First-principles data

compound, symmetry, functional, crystal density [g/cm³], energy relative to competing phases [meV/atom], atomization energy per atom [eV atom⁻¹]
ordered Cs0.5Rb0.5Cl, R-3m, PBE, 2.94, 3, 3.08
RbCdZrF7, Cmcm, r2SCAN, 4.34, 2, 4.80